Calculated properties

The ligand transfer O* + Hacnac → O-H* + acnac* (acnac = 4-iminopent-2-en-2-olate), which hands acnac to a top Zr atom (originally bonded to 6 O) on bare monoclinic ZrO2(-111) (1.33 nm² cell) was studied in r²SCAN+rVV10, where its Bader charge of the reacting Zr atom at the transition state equals 2.71 e, its Bader charge of the reacting H atom at the transition state equals 0.59 e and its Bader charge of the reacting N atom at the transition state equals -1.31 e.